DFT results

r2SCAN run on LiCe(CN2)2 (space group P21/m) finished: avg. Bader vol. (Li) = 3.2 Å^3, avg. Bader vol. (Ce) = 18.2 Å^3, avg. Bader vol. (C) = 6.5 Å^3, avg. Bader vol. (N) = 16.4 Å^3
r2SCAN run on tetragonal CrIn2Ni9 (space group P4/mmm) finished: colour parameter L* = 86, color coordinate a* = 1, color parameter b* = 6, C* = 6
r2SCAN run on cubic Mo2NbTi (space group Fm-3m) finished: theoretical energy band gap = 0.00 eV
r2SCAN+rVV10 run on monoclinic C14H16Cl2N4O4 (space group C2/c) finished: cell volume per atom = 9.7 Å³ per atom